Computed values

gaseous Si(SH)3, name: tris(sulfanyl)silicon; ωB97X-D3(BJ); charge on the Si atom from Hirshfeld population analysis (HPA) 0.17 e; sum of Hirshfeld atomic charges within each sulfanyl group -0.06 e; Hirshfeld ρ$_{s}$(Si) 0.60; Hirshfeld spin population on each sulfanyl ligand 0.13
a-InGaZnO$_{4}$ model prepared by cooling at 270 K/ps, O atom (bonded to 2 In and 2 Zn; 3.19 Å from the defect) at interstitial H (charge -1; as a hydroxyl; nearest metals Zn at 2.5 Å, Ga at 2.8 Å, In at 2.9 Å, Zn at 3.0 Å and Ga at 3.1 Å); HSE06 on r2SCAN geometries (remark: such values missed their lab check; a learned potential made the glass; metals trap two of the electrons, and in HSE06 such forms are almost never as stable as charge +1; includes a lasting rearrangement of the glass); ¹⁷O C_Q 1.82 MHz
ZrO$_{2}$ in No. 29, H$_{O}$, 4a Wyckoff site, 3 Zr + 1 O neighbours at a mean 2.23 Å, growth conditions most favourable to the defect, Δμ_H = -0.71 eV, Δμ_O = -5.35 eV; r2SCAN with HSE06 band edges + a polaron self-interaction correction (remark: not checked against measurements); formation energy (charge 0, Fermi level at VBM) 1.22 eV
amorphous TiO$_{2}$ surface with an OH density of 4.1 nm⁻², reaction [C2H5O]* + MoO2Cl2 → Cl* + [C2H5O]MoO2Cl at a full inhibitor layer of ethanol (bound by EtOH + OH* → C2H5O* + H2O; 4.1 per nm²), at a gas pressure of 10 Pa, in a 1.46 nm² simulation cell; transition-state theory on optB88-vdW//r2SCAN+rVV10 (remark: not checked against measurements; in the adsorbed product the ligand only bridges to the surface; no saddle was found; one patch of a glass that a learned potential made; the products lie above the transition state; with estimated vibrations); log10(r$_{net}$ / s⁻¹) per site at 250 °C, competing reactions neglected 4.1; log10(r$_{net}$ / s⁻¹) per site at 400 °C, competing reactions neglected 4.1; log10(r$_{net}$ / s⁻¹) per site at 550 °C, competing reactions neglected 4.0
TiO$_{2}$:Al (rutile, 2 Al_Ti + 1 V_O in 16 f.u.), lowest-energy arrangement considered, +1% biaxial epitaxial strain, (101) film, SG P1, axes as in ideal rutile; LDA (remark: the same calculation in PBEsol on the r2SCAN+rVV10 structure missed its lab check; the rutile cell can't hold a distortion that may lower it; for one orientation of the dopants); ε$_{∞}$ along a 6.20; relative permittivity at optical frequencies for E ∥ b 6.23; high-frequency dielectric constant along c 7.72
amorphous Ta$_{2}$O$_{5}$ surface with an OH density of 4.7 nm⁻², reaction O-[C4H12NSi]* + Ru(EtCp)2 → O-Ru(EtCp)* + [C4H12NSi]EtCp (Ru(EtCp)2 = bis(ethylcyclopentadienyl)ruthenium) at a full inhibitor layer of bis(dimethylamino)dimethylsilane (bound by SiMe2(NMe2)2 + H* → SiC4H12N* + C2H7N; 3.1 per nm²), less one molecule per cell,, at a gas pressure of 10 Pa, in a 1.27 nm² simulation cell; transition-state theory on r2SCAN+rVV10 (remark: not checked against measurements; from a constrained structure, not a true saddle; one patch of a glass that a learned potential made; the slab has a lower form; with estimated vibrations); log₁₀ of the Arrhenius prefactor for the surface reaction starting from the adsorbed state, in s⁻¹, at 250 °C 12.0; log10(k/s⁻¹) from the adsorbed state at 250 °C -35.7
gaseous RuCp(CO)2, name: dicarbonyl(cyclopentadienyl)ruthenium; binary-encounter-Bethe (BEB) theory on Hartree-Fock orbitals with an ωB97M-V threshold (remark: not checked against measurements; Hartree-Fock's electronic state may differ from DFT's); electron-impact total ionization cross section (TICS) at 8 eV 0.106 Å²; electron-impact total ionization cross section (TICS) at 10 eV 0.502 Å²; electron-impact total ionization cross section (TICS) at 12 eV 1.39 Å²; electron-impact total ionization cross section (TICS) at 15 eV 3.02 Å²; electron-impact total ionization cross section (TICS) at 20 eV 6.61 Å²; electron-impact total ionization cross section (TICS) at 30 eV 12.9 Å²
Cl at the fcc Cu Σ13(510)[001] STGB, on Cu sites, solute coverage 3.07 atoms/nm²; r2SCAN; minimum Cl–Cu separation 2.32 Å; Cl solute Bader net charge -0.60 e; GB expansion along the plane normal, referenced to the clean GB 0.27 Å
(Al, Ta) co-doped monoclinic HfO$_{2}$ (P21/c) with 6.25% Al and 6.25% Ta on the cation sites, fully relaxed Hf$_{28}$Al$_{2}$Ta$_{2}$O$_{64}$ supercell, one special quasi-random structure; PBEsol (remark: not checked against measurements); mean optical dielectric constant 4.96
gas-phase dissociation Hthd⁻ → (CH3)3CC(O)CHC(OH)C(CH2)(CH3)2⁻ (rearranged) + H, parent molecule: 2,2,6,6-tetramethyl-3,5-heptanedione (enol); ωB97M-V//ωB97X-D3(BJ) (remark: not checked against measurements; more diffuse functions might bind the anion more; the ion is at best metastable; a dipole-bound anion wouldn't show in this basis); energy change on dissociation at 0 K 1.52 eV
H-terminated Si(100)-(2×1) (one H per dimer atom), O atom (bonded to 2 Si of the surface; accepting an H bond from O) of reacted H2O2 (split into O (on Si) and H2O (with no bond to the surface)), areal coverage of 0.85 per square nanometer; HSE06 ΔSCF on r2SCAN+rVV10 geometries (remark: other products may be lower); O 1s binding energy (referenced to the vacuum level of the adsorbate-free surface, calibrated to one measured line) 536.10 eV
gas-phase dissociative electron attachment e⁻ + GaMe(OH)2 → Ga(OH)2 + CH3⁻; B2GP-PLYP-D3(BJ)//ωB97X-D3(BJ) (remark: not checked against measurements); minimum energy thermochemically required for the reaction at 0 K 3.25 eV